Calculated properties

compound & system & theory & remark & result \\
\hline
the reaction Ir(Me-amd)(CO)2* → Ir(Me-amd)(CO)* + CO* on Ir(111) precovered with 6.2 CH3 per nm² & 1.61 nm² cell, Me-amd: N,N'-dimethylacetamidinate & harmonic transition-state theory on RPBE//rev-vdW-DF2 & may be too fast, as any rise to the separated fragments isn't counted & log₁₀ of the reaction probability per gas-surface collision at 300 °C, without blocking by the layer -20.5 \\
the reaction Ru(EtCp)2* → Ru(cyclo[C(CH2CH3)CCHCHCH])(EtCp)* + H* on Ru(10-15) precovered with 5.9 O per nm² & 1.69 nm² cell & harmonic transition-state theory on RPBE//rev-vdW-DF2 & the layer rearranges into a higher form than its reference, and a lower one may exist; the search may have missed a lower arrangement of the layer; may be too fast, as any rise to the separated fragments isn't counted & log₁₀ of the reaction probability per gas-surface collision at 300 °C, without blocking by the layer -16.7 \\
H abstraction, Mo((CH$_3$)$_3$CN)2(N(CH$_3$)$_2$)2(ads) → Mo((CH$_3$)$_3$CN)2(CH$_3$NCH$_2$)(N(CH$_3$)$_2$)(ads) + H(ads), on Mo(321) with 5.4 Al atoms/nm² preadsorbed & in-plane cell area 1.67 nm² & harmonic transition-state theory on RPBE//rev-vdW-DF2 & may be too fast, as any rise to the separated fragments isn't counted & log10 of the reactive sticking probability at 300 °C -24.0 \\
elementary step Rh(acac)(CO)$_2$* → Rh(CH$_3$C(O)CHC(CH$_2$)O)(CO)$_2$* + H* on CO-precovered Rh(211) (7.3 CO/nm²) & 1.78 nm² cell, acac: acetylacetonate & harmonic transition-state theory on RPBE//rev-vdW-DF2 & the barrier may be too high, as the path starts above the reactants' lowest state; may be too fast, as any rise to the separated fragments isn't counted & log₁₀ of the reaction probability per gas-surface collision at 300 °C, without blocking by the layer -27.7 \\